DFT results

At the r²SCAN+rVV10 level, NiAlP [#139] shows a ΔHf of -0.40 eV per atom.
According to PBEsol, LiNa3H4 [#221] has a ΔHf of -0.24 eV per atom.
According to PET-OMat-S (machine-learned potential), Al7Cu2 [#162] has a ΔHf of -0.05 eV per atom.
According to MACE-MPA-0 (machine-learned potential), Zn2AuTi [#225] has a ΔHf of -0.25 eV per atom.